- NiAl(110) with 4.3 Br per nm² on its terrace, etch step *AlBr + *Br → AlBr2(g) (the Al is an adatom, and takes Br from the terrace), 0.92 nm² cell: r²SCAN+rVV10 Bader charge of the reacting Ni atom at the transition state -1.60 e, Bader charge of the reacting Al atom at the transition state 1.83 e, Bader charge of the reacting Br atom at the transition state -0.70 e